compound & symmetry & system & method & remark & result \\
\hline
full-Heusler HfNi2Sn & Fm-3m & - & DFT-r2SCAN & - & near-Fermi-level density of states (DOS, window half-width ≈ 0.2 eV) 0.494 states/eV per atom; Fermi-surface average of v$_{F}$ 4.196 10⁵ m/s \\
Y$_{2}$PtAg(110) slab & P4/mmm & 5.0 Å film & r²SCAN+SOC & doubtful & near-Fermi-level density of states (DOS, window half-width ≈ 0.2 eV) 0.842 states/eV per atom \\
Ta2Ru3 & I4/mmm & (110) surface, 6.7 Å film & DFT (LDA) & - & near-Fermi-level density of states (DOS, window half-width ≈ 0.2 eV) 1.221 states/eV per atom \\
Ca4AuSnN2 & Amm2 & (110) surface, 7.1 Å film & DFT (LDA) & - & near-Fermi-level density of states (DOS, window half-width ≈ 0.2 eV) 0.429 states/eV per atom \\
RhCo$_{2}$Pt(100) slab & I-4m2 & 7.4 Å film & DFT-r2SCAN & - & near-Fermi-level density of states (DOS, window half-width ≈ 0.2 eV) 0.923 states/eV per atom; DOS spin polarization near E$_{F}$ -50.44 %; maximum local spin moment 2.205 μ_B \\
PtAl$_{3}$(100) slab & Pnma & 10.2 Å film & DFT-HSE06 & doubtful & near-Fermi-level density of states (DOS, window half-width ≈ 0.2 eV) 0.255 states/eV per atom \\
MnP-type iron arsenide(001) slab & Pnma & 11.8 Å film & DFT-PBEsol & not the ground state & near-Fermi-level density of states (DOS, window half-width ≈ 0.2 eV) 1.055 states/eV per atom; DOS spin polarization near E$_{F}$ -53.07 %; maximum local spin moment 1.582 μ_B \\
Ca2RuSi2 & C2/m & (010) surface, 8.5 Å film & DFT-HSE06 & - & near-Fermi-level density of states (DOS, window half-width ≈ 0.2 eV) 0.262 states/eV per atom \\
PdAg$_{2}$(001) slab & Pnma & 18.1 Å film & DFT-PBEsol & - & near-Fermi-level density of states (DOS, window half-width ≈ 0.2 eV) 0.338 states/eV per atom \\
iron(0001) slab & R-3m & 3.9 Å film & BEEF-vdW & - & near-Fermi-level density of states (DOS, window half-width ≈ 0.2 eV) 2.197 states/eV per atom \\
praseodymium rhodium silicide (PrRh2Si2) & #139 & (100) slab, 4.0 Å film & PBEsol+U+SOC & - & near-Fermi-level density of states (DOS, window half-width ≈ 0.2 eV) 0.729 states/eV per atom; maximum local spin moment 1.918 μ_B; max. abs. orbital moment on a single atom 0.981 μ_B \\
CrAl(110) slab & Imma & 11.0 Å film & DFT-PBEsol & doubtful & near-Fermi-level density of states (DOS, window half-width ≈ 0.2 eV) 0.801 states/eV per atom; DOS spin polarization near E$_{F}$ 1.46 %; maximum local spin moment 2.203 μ_B \\
Ta$_{5}$Pd(110) slab & P4/mmm & 4.6 Å film & r²SCAN+SOC & - & near-Fermi-level density of states (DOS, window half-width ≈ 0.2 eV) 1.205 states/eV per atom \\
AuCu2Zn & I4/mmm & (100) surface, 7.5 Å film & PBEsol+D3 & doubtful: the k-mesh, or the interpolation on it, may be too coarse & near-Fermi-level density of states (DOS, window half-width ≈ 0.2 eV) 0.316 states/eV per atom \\
Sc$_{2}$PdCu$_{2}$ & P4/mbm & - & BEEF-vdW & - & near-Fermi-level density of states (DOS, window half-width ≈ 0.2 eV) 0.839 states/eV per atom \\
TaIr$_{2}$Ga & I4/mmm & - & DFT-r2SCAN & - & near-Fermi-level density of states (DOS, window half-width ≈ 0.2 eV) 0.192 states/eV per atom; Fermi-surface average of v$_{F}$ 4.550 10⁵ m/s \\